Computed values

When Na₂CoGaO₄(010) (space group C2/m) (film thickness 5.9 Å) is calculated with vdW-DF-cx, the ionization energy is 3.3 eV.
We ran PBEsol on Co₃NiGe₂ (space group Pm) and found that its near-Fermi-level density of states (DOS, window half-width ≈ 0.4 eV) is 0.941 states/eV per atom, its degree of spin polarisation around EF is -24.36 % and its largest single-site spin moment (m_max) is 0.655 μ_B.